First-principles data

1. Bi2InSb3Te9 [P3m1, no. 156], neutral point defect F_i, cell size N_atoms = 45: r2SCAN+rVV10 (remark: doubtful: the moment doesn't fit the electron count, so bands are partly filled on this k-mesh) net spin moment of the cell 0.515 μB, largest spin moment on one atom 0.104 μB
2. TiVMo2O6 [R3], Sc substituting for Ti, 1 in 4: r2SCAN+rVV10 (remark: doubtful) net spin moment of the cell 5.016 μB, largest spin moment on one atom 1.700 μB
3. W2Mo2STe7 [P1], Sb substituting for Te (site 6 of 7), 1 in 14: DFT-LDA (remark: doubtful) net spin moment of the cell 0.333 μB, largest spin moment on one atom 0.091 μB
4. Na3Ca2TaO6 [Fddd, no. 70], point defect N_O (site 1 of 2), substituted fraction x = 1/12: DFT (PBEsol) net spin moment of the cell 1 μB, largest spin moment on one atom 0.630 μB
5. BaSr2CaSe4 [P2/m, no. 10], neutral point defect V_Se (next to 2 Ba, 1 Ca and 3 Sr), cell size N_atoms = 32: GAM net spin moment of the cell 0.010 μB, largest spin moment on one atom 0.000 μB
6. CaV2O5 [Pmmn], Ir substituting for V, 1 in 8: r2SCAN meta-GGA net spin moment of the cell 0.000 μB, largest spin moment on one atom 1.015 μB
7. Nb3Ni5Sb5 [P1, no. 1], point defect Mn_Nb (site 1 of 2), substituted fraction x = 1/6: r2SCAN+rVV10 (remark: doubtful: the moment doesn't fit the electron count, so bands are partly filled on this k-mesh) net spin moment of the cell 2.112 μB, largest spin moment on one atom 3.783 μB
8. Ag3AsS4 (silver thioarsenate) [Pmn2_1, no. 31], point defect Re_As, substituted fraction x = 1/4: r2SCAN meta-GGA net spin moment of the cell 2 μB
9. CuB4O7 (copper tetraborate) [Cmcm, no. 63], point defect Ge_B (site 2 of 2), substituted fraction x = 1/16: r2SCAN+D3(BJ)-ATM net spin moment of the cell 3 μB, largest spin moment on one atom 0.586 μB
10. BeY3CrS7 [P6_3, no. 173], neutral point defect Cu_i, cell size N_atoms = 24: rVV10 (remark: not the ground state; doubtful: the moment doesn't fit the electron count, so bands are partly filled on this k-mesh) net spin moment of the cell 5.502 μB, largest spin moment on one atom 2.583 μB
11. Y3ScO6 [Cmc2_1, no. 36], point defect Hf_Sc, substituted fraction x = 1/4: optPBE-vdW net spin moment of the cell 0.999 μB, largest spin moment on one atom 0.208 μB
12. kyanite (Al2SiO5) [P-1, no. 2], point defect Li_Si (site 2 of 2), substituted fraction x = 1/8: optB88-vdW net spin moment of the cell 3 μB, largest spin moment on one atom 0.694 μB
13. ZnTe (zinc telluride) [P6_422, no. 181], point defect Sc_Zn, substituted fraction x = 1/12: RS-DDH (remark: doubtful) net spin moment of the cell 0.500 μB, largest spin moment on one atom 0.216 μB
14. Ca3SnF2 [Cmcm, no. 63], point defect Na_Ca (4-fold site), substituted fraction x = 1/12: PBEsol+D3 net spin moment of the cell 0.933 μB, largest spin moment on one atom 0.055 μB
15. ScBiSb2Te6 [R3m], Hf substituting for Bi, 1 in 4: r2SCAN+D3(BJ) net spin moment of the cell 1 μB, largest spin moment on one atom 0.320 μB
16. A-type yttria, point defect H_O (6-fold site), with 5.56% hydrogen: OFR2 (remark: doubtful) net spin moment of the cell 0.001 μB, largest spin moment on one atom 0.001 μB
17. Ti2TaCo3 [P4/mmm, no. 123], point defect Hf_Ti, substituted fraction x = 1/8: AM05 (remark: doubtful) net spin moment of the cell 0.006 μB, largest spin moment on one atom 0.002 μB
18. La2FeSnO6 [R-3], Zr substituting for La, 1 in 6: BEEF-vdW (remark: not the ground state) net spin moment of the cell 13 μB, largest spin moment on one atom 3.879 μB
19. Li6Nb2PO6 [P1, no. 1], intermediate pair configuration: r2SCAN+rVV10 (remark: doubtful: the moment doesn't fit the electron count, so bands are partly filled on this k-mesh) net spin moment of the cell 0.667 μB, largest spin moment on one atom 0.167 μB
20. Y2SSe2 [Cmcm, no. 63], neutral point defect V_Y (6-fold site), cell size N_atoms = 30: DFT (PBEsol) (remark: doubtful) net spin moment of the cell 0.107 μB, largest spin moment on one atom 0.015 μB
21. inverse spinel nickel manganite [Imma, no. 74], neutral point defect V_O (next to 2 Mn and 2 Ni), cell size N_atoms = 28: BLYP net spin moment of the cell 0.000 μB, largest spin moment on one atom 4.426 μB
22. YSc6InN8 [P4/mmm, no. 123], neutral point defect V_Sc (site 2 of 3), cell size N_atoms = 32: r2SCAN meta-GGA (remark: doubtful: the moment doesn't fit the electron count, so bands are partly filled on this k-mesh) net spin moment of the cell 1.207 μB, largest spin moment on one atom 0.149 μB
23. InGa4Te7 [Pmn2_1, no. 31], point defect Cd_Ga (site 2 of 2), substituted fraction x = 1/8: r2SCAN+rVV10 net spin moment of the cell 1 μB, largest spin moment on one atom 0.224 μB
24. CuInAl4O8 [F-43m, no. 216], neutral point defect F_i, cell size N_atoms = 28: SOGGA11-X net spin moment of the cell 1 μB, largest spin moment on one atom 0.811 μB
25. GeSiO4 [P-42_1m, no. 113], neutral point defect V_Si, cell size N_atoms = 24: DFT-LDA (remark: doubtful: the moment doesn't fit the electron count, so bands are partly filled on this k-mesh) net spin moment of the cell 3.154 μB, largest spin moment on one atom 0.485 μB
26. CsKCdSn [Amm2, no. 38], neutral point defect V_Cs, cell size N_atoms = 32: DFT (PBEsol) (remark: doubtful: the moment doesn't fit the electron count, so bands are partly filled on this k-mesh) net spin moment of the cell 0.728 μB, largest spin moment on one atom 0.066 μB
27. Mo4S7Te [P3m1, no. 156], point defect In_Mo (site 4 of 4), substituted fraction x = 1/12: vdW-DF2 (remark: doubtful) net spin moment of the cell 0.001 μB, largest spin moment on one atom 0.000 μB
28. chalcopyrite AgAlSe2 [I-42d], Na substituting for Al, 25% Na: rev-vdW-DF2 (remark: doubtful) net spin moment of the cell 0.421 μB, largest spin moment on one atom 0.068 μB
29. SrCu2O2 [Fddd], Se substituting for Cu, 1 in 12: WC net spin moment of the cell 0.934 μB, largest spin moment on one atom 0.307 μB
30. Sr3YRhO6 [R-3c, no. 167], point defect Gd_Y, substituted fraction x = 1/4: r2SCAN meta-GGA net spin moment of the cell 7 μB, largest spin moment on one atom 6.909 μB
31. BaCu2O2 [I4_1/amd, no. 141], point defect Cs_Ba, substituted fraction x = 1/6: r2SCAN+rVV10 net spin moment of the cell 0.994 μB, largest spin moment on one atom 0.131 μB
32. RbNaMg2Bi2 [P4mm, no. 99], neutral point defect V_Mg, cell size N_atoms = 24: r2SCAN+D3(BJ)-ATM (remark: doubtful: the moment doesn't fit the electron count, so bands are partly filled on this k-mesh) net spin moment of the cell 0.646 μB, largest spin moment on one atom 0.128 μB